Cu4NiAl5 (P4/mmm); PET-OMat-S (machine-learned potential); compression modulus: 122 GPa
Ni2Co5Cu (Cmmm); EAM (force field); compression modulus: 173 GPa
RbInP (C2/m); PET-MAD-S 1.6 (machine-learned potential); compression modulus: 29 GPa
MgSr (Pm-3m); LDA; compression modulus: 23 GPa
PdPbS (Pca21), on the lattice of PdSnS; r2SCAN; compression modulus: 124 GPa
Ba6Cu5O15 (R32); SevenNet-0 (machine-learned potential); compression modulus: 86 GPa
Y4Hf3 (I4/mmm); PBEsol; compression modulus: 58 GPa
Bi3SbSe3 (P21/m); PET-OMAD-S (machine-learned potential); compression modulus: 25 GPa
C7Br5N (Pc); rVV10; compression modulus: 13 GPa
CoCu4 (P42/m); MACE-MPA-0 (machine-learned potential); compression modulus: 136 GPa
MgLiP (P4/nmm); PET-OMat-S (machine-learned potential); compression modulus: 59 GPa
HfNbGaC (P-6m2); PET-OMat-S (machine-learned potential); compression modulus: 152 GPa
PbBi2O6 (P-31m); PBEsol; compression modulus: 84 GPa
CuSnBiSb (Pm); MACE-MPA-0 (machine-learned potential); compression modulus: 43 GPa
Nb8Ni3Au (C2/m); PBEsol; compression modulus: 197 GPa
SnZnS2 (P3m1); rev-vdW-DF2; compression modulus: 33 GPa
In2CdTe2 (P21/m); PET-OMAD-S (machine-learned potential); compression modulus: 28 GPa
CdIn2GeAs4 (I-42m); MACE-MPA-0 (machine-learned potential); compression modulus: 52 GPa
TiSnS2Se2 (Cm); rVV10; compression modulus: 33 GPa
K2LiMnH6 (P-3m1); PBEsol; compression modulus: 17 GPa
AlGa3Se4Te2 (Cm); PET-OMAD-S+D3(BJ) (machine-learned potential); compression modulus: 36 GPa
TiAuB (P-3m1); MACE-MPA-0 (machine-learned potential); compression modulus: 79 GPa
Mg4Be3S6Se (R3m); SevenNet-0 (machine-learned potential); compression modulus: 62 GPa
MnFe4Pt3Pd4 (Pmmm); r2SCAN (remark: not the ground state); compression modulus: 190 GPa
HfTi4C4P (I4/mmm); MACE-MPA-0 (machine-learned potential); compression modulus: 192 GPa
BaCaBiBr (R-3m), on the lattice of BaCaSbBr; SevenNet-0 (machine-learned potential); compression modulus: 32 GPa
Sc4Sb2PSe (P4/mmm), fixed Sc4As2PSe cell; HISS; compression modulus: 133 GPa
ZrNbSi2As2 (P4mm); PBEsol; compression modulus: 149 GPa
Ba2Ag4Sn3P (P-4m2); PET-OMAD-S (machine-learned potential); compression modulus: 60 GPa
tetragonal HfO2; PBEsol; compression modulus: 201 GPa [experiment: HfO2 (PbCl2 type, Pnma): bulk modulus = 340 GPa]
Rb2PdS2 (Cmc21); PET-OMat-S (machine-learned potential); compression modulus: 30 GPa
Ti7Te (Fm-3m); MACE-MPA-0 (machine-learned potential); compression modulus: 117 GPa